Computed values

tetragonal LaRuSi₃ (lanthanum ruthenium silicide) (space group I4mm), (100) surface, 4.3 Å film by PBE → work function 4.10 eV
vaesite (NiS₂), (001) surface, 8.3 Å film by PBEsol → work function 4.94 eV
cubic CaB₆ (calcium boride) (space group Pm3̄m), (110) surface, 14.6 Å film by PBEsol → work function 5.13 eV; vs observed: CaB6 (Pm-3m): work function 2.86 eV (thermionic emission)
IrCoAl₂ intermetallic, slab cut parallel to the (110) plane, about 8 Å thick by PW91 → work function 4.97 eV
CaC2-type GdC₂ (110) surface, 7.8 Å film by PBEsol (remark: not the ground state) → work function 2.82 eV
TiIrO4 (space group I-4m2), (100) surface, 3.9 Å film by PBE → work function 6.17 eV
orthorhombic TiNbSi₄ (titanium niobium silicide) (space group F222), (110) surface, 4.1 Å film by r²SCAN → work function 4.12 eV
rhombohedral KBiS₂ (potassium bismuth sulfide) (space group R3̄m), (101̄0) surface, 6.0 Å film by r²SCAN → work function 2.86 eV
LiNiCdIn (space group F-43m), (110) surface, 4.5 Å film by PBE → work function 3.77 eV
TiRuGe (titanium ruthenium germanide), slab cut parallel to the (001) plane, about 12 Å thick (on the ordered crystal's own axes), with W for the outermost Ti by PBE → work function 4.14 eV
rhombohedral ScSbSeTe₂ (space group R3m), freestanding sheet, 3 layers by PBE+D3(BJ) (remark: doubtful) → work function 5.64 eV
orthorhombic MoFe₂B₄ (molybdenum iron boride) (space group Immm), (001) surface, 6.3 Å film by PBEsol → work function 4.67 eV
Mg2AgZn (space group Fm-3m), (110) surface, 11.7 Å film by PBE → work function 4.00 eV
Heusler MnNi₂Sb (110) surface, 8.4 Å film by WC → work function 4.47 eV
trigonal MgAl₂ intermetallic (space group P3̄m1), (112̄0) surface, 7.4 Å film by PBE+D3(BJ) → work function 3.62 eV
orthorhombic HfZr₃O₈ (hafnium zirconium oxide) (space group Immm), (001) surface, 3.5 Å film by AM05 → work function 5.48 eV
HfZrN2 (space group Pmmn), (100) surface, 4.7 Å film by r²SCAN → work function 3.77 eV
rhombohedral Li₅Sn₂ intermetallic (space group R3̄m), (0001) surface, 19.8 Å film by PBEsol → work function 3.54 eV
Cr3TaCN3 (space group P3m1), (11-20) surface, 4.1 Å film by r²SCAN (remark: doubtful) → work function 4.09 eV
orthorhombic ZrTiSi₂ (zirconium titanium silicide) (space group Pmn2₁), (100) surface, 5.6 Å film by optB88-vdW → work function 4.12 eV
tetragonal Cu₂STe (space group P4mm), freestanding sheet, 4 layers by LDA (remark: doubtful) → work function 4.99 eV
InTe, Br substituting for Te in a sheet, 1 in 18 by r²SCAN (remark: doubtful) → work function 3.90 eV
PdNiGe2 (space group Pmn21), (100) surface, 7.0 Å film by PBEsol → work function 4.60 eV
monoclinic CrPSe₄ (space group C2/m), freestanding sheet, 2 layers by LDA → work function 5.26 eV
PtCu₄ intermetallic, slab cut parallel to the (001) plane, about 13 Å thick ({110} on the underlying cubic axes), with Au for the outermost Cu by WC → work function 4.89 eV
orthorhombic Ca₂SnGe (calcium tin germanide) (space group Amm2), (010) surface, 9.3 Å film by r²SCAN → work function 3.53 eV
NaTl-type LiZn (space group Fd-3m), (111) surface, 10.7 Å film by LDA → work function 2.98 eV
GeBi₂Te₄, freestanding sheet, under +3% of biaxial strain in its plane by WC (remark: doubtful) → work function 4.89 eV
monoclinic TiW₄ intermetallic (space group C2/m), (100) surface, 19.2 Å film by PBEsol → work function 4.51 eV
NaCl-type LaAs (110) surface, 6.6 Å film by r²SCAN → work function 3.40 eV
AlB3P2As2 (space group R3m), (11-20) surface, 5.1 Å film by PBE+D3(BJ) → work function 5.24 eV
rhombohedral TaSiC₂ (112̄0) surface (space group R3m), 9.6 Å film by r²SCAN → work function 4.00 eV